Q: What does transition-state theory on r²SCAN+rVV10 give for the reaction PC4H10O3* → C4H8 + PH2O3* at a full inhibitor layer of butylphosphonic acid (bound by BuPO3H2 → PC4H10O3* + ½ H2; 5.6 per nm²) on TiN(100) (clean surface) (1.78 nm² surface unit cell) (remark: this method missed its lab check on layers' densities and losses; other bonds change too; the saddle may be that of another motion; with estimated vibrations)?
A: The log10(A/s⁻¹) for the forward reaction at 250 °C is 13.3 and the common logarithm of the forward-reaction rate coefficient in s⁻¹ at 250 °C is -30.3.